Simulation summary

crystal, space group, method, softest optical mode frequency at q = 0 (negative if unstable) [cm-1], average high-frequency dielectric constant, long-wavelength index of refraction (isotropic average)
rhombohedral BaSrNI, R3m, PBEsol, 57.29, 6.101, 2.470